Computed values

formula & space group & method & RI (long-wavelength limit) & high-frequency relative permittivity & refractive index at 589 nm & long-wavelength Δn & birefringence at 589 nm & constringence \\
\hline
W$_2$O$_3$(PO$_4$)$_2$ & Pnma & r2SCAN shifted to the HSE06 gap & 1.91 & 3.65 & 1.96 & 0.059 & 0.060 & 24 \\